crystal	space group	system	theory	remark	result	experiment
PbGe3Si14C2	Pm	-	PET-MAD-S 1.6 (machine-learned potential)	-	bulk modulus B 85 GPa	-
Al₄CuNi₂	C2/m	-	LDA	doubtful: it includes the strain energy of another functional's geometry	ΔEf -0.45 eV/atom	-
tantalum(V) oxide	Pmmn	Cr_Ta, x_Cr = 6.25%	r2SCAN+rVV10	-	net spin magnetization integrated over the cell 1 μ_B	-
AtCl₅La₂	Pm	neutral V_La (next to 1 At and 8 Cl), 32 atoms/cell	r2SCAN+rVV10	doubtful	net spin magnetization integrated over the cell 3 μ_B	-
Co₇Ru₅	P3m1	Mn_Co (site 1 of 7), x_Mn = 14.3%	TPSS	-	electronic density of states near the Fermi level (within about 0.4 eV) 1.074 states/eV per atom; spin polarization ratio near the Fermi energy -23.81 %; net spin magnetization integrated over the cell 12.37 μ_B; maximum local spin moment 3.288 μ_B	-
NSc₂Y	R3̄m	neutral V_Y, 36-atom simulation cell, with respect to the elemental phases	PET-OMAD-S (machine-learned potential)	-	ΔEf 0.97 eV	-
BiSb₄Sc₅	Immm	neutral V_Sc (site 1 of 3), 30-atom simulation cell, with respect to the elemental phases	PBEsol	-	ΔEf 3.55 eV	-
HfO₁₀VW₂	Cm	-	r2SCAN	-	electronic density of states near the Fermi level (within about 0.4 eV) 0.124 states/eV per atom; spin polarization ratio near the Fermi energy 76.08 %; maximum local spin moment 0.730 μ_B	-
Ga₂HfZr₂	P4/mbm	(101) surface, slab thickness = 11.5 Å	r2SCAN	-	average nearest-neighbor distance 2.710 Å; film thickness (nucleus to nucleus) 10.49 Å; minimum interatomic distance 2.506 Å	-
MgAs3P	Pc	-	r2SCAN+rVV10	-	hole effective mass (harmonic mean over directions) 0.306 m_0; median photon energy hν for optical transitions 4.078 eV	-
At₃KRb₂	P3̄m1	(112̄0) surface, slab thickness = 10.4 Å	BEEF-vdW	doubtful: it includes the strain energy of another functional's geometry	surface energy per unit area 0.20 J/m2	-
Fe₃Pt	P6₃/mmc	-	r2SCAN	-	net spin moment 2.31 μB/atom	Fe3Pt (Cu3Au (L1_2) type, ordered, Pm-3m): saturation moment per atom 2.2 μB (extrapolated to 0 K, magnetization)
Al₂GaP₂Sb	I4̄m2	(100) surface, slab thickness = 8.0 Å	HLE16	-	valence band maximum below the vacuum level 6.12 eV	-
Rh₈W	I4/mmm	(100) surface, slab thickness = 8.1 Å	GAM	-	electronic density of states near the Fermi level (within about 0.2 eV) 1.290 states/eV per atom	-
matlockite-type BaFI	P4/nmm	(100) surface, slab thickness = 6.9 Å	HSE06	-	electron affinity χ 1.40 eV	-
MgS₃Zn₂	Imm2	(010) surface, slab thickness = 5.8 Å	WC	-	calculated smallest direct gap 2.700 eV	-
CoGaNiTi	F4̄3m	(110) surface, slab thickness = 4.1 Å	r2SCAN	doubtful: it includes the strain energy of another functional's geometry	surface energy per unit area 2.08 J/m2	-
V2MoAu	P4/mmm	(110) surface, 8.8 Å film	r2SCAN	-	electronic density of states near the Fermi level (within about 0.2 eV) 1.068 states/eV per atom	-
MnO₈SnSr₄	P4/mmm	N_O (next to 1 Sn), substitution level 1/16	PBEsol	not the ground state	electronic density of states near the Fermi level (within about 0.4 eV) 0.253 states/eV per atom; net spin magnetization integrated over the cell 5 μ_B; maximum local spin moment 2.476 μ_B	-
4Hc-TaSe2	P63mc	Na substituting for Ta (site 1 of 2), 1 in 12	rVV10	doubtful: a label or description may not fit the structure that was computed	substitution energy 1.54 eV	-
AsCr₂PS₈	Cm	-	SCAN+rVV10	doubtful	effective mass of electrons 0.57 m_0	-
CdS₂Sn₂Te	Cmcm	-	r2SCAN+SOC	-	electronic density of states near the Fermi level (within about 0.4 eV) 0.086 states/eV per atom	-
CoNi₃Pd	Cm	-	r2SCAN	-	cell volume per atom 11.6 Å³ per atom	-
NaAcPb2S4	I4/mmm	(100) surface, 8.9 Å film	HSEsol	doubtful: it includes the strain energy of another functional's geometry	surface energy per unit area 0.39 J/m2	-
BiMg₁₄Mn	P6̄m2	-	PBEsol+DMFT	-	max. long-lived d moment (PM state) 3.445 μ_B; max. instantaneous d moment 3.553 μ_B	-
Pt₅Ti	Cmmm	(100) surface, slab thickness = 3.9 Å	PET-MAD-S 1.6 (machine-learned potential)	-	surface energy per unit area 2.26 J/m2	-
Ag2Au6Sn	Immm	-	r2SCAN	-	electronic density of states near the Fermi level (within about 0.4 eV) 0.273 states/eV per atom; enthalpy of mixing ΔH_mix from the I4/mmm end members Ag₈Sn and Au₈Sn -47.17 meV atom⁻¹	-
ordered AlAs₀.₅Sb₀.₅	Pm	Si_Al (site 1 of 6), substitution level 1/12	PET-OMAD-S (machine-learned potential)	-	substitution energy 0.88 eV	-
ordered Hf₀.₅Zr₀.₅B₂	P6/mmm	(112̄0) surface, slab thickness = 9.4 Å	HSE06	-	electronic density of states near the Fermi level (within about 0.2 eV) 0.335 states/eV per atom	-
BaInP	Pnma	(100) surface, slab thickness = 7.6 Å	PBEsol	doubtful	electronic density of states near the Fermi level (within about 0.2 eV) 0.349 states/eV per atom	-
BaAuGe	P63/mmc	-	HSE06	-	electronic density of states near the Fermi level (within about 0.4 eV) 0.614 states/eV per atom	-
AgCuInSc	F4̄3m	(110) surface, slab thickness = 9.2 Å	PBEsol	-	electronic density of states near the Fermi level (within about 0.2 eV) 0.587 states/eV per atom	-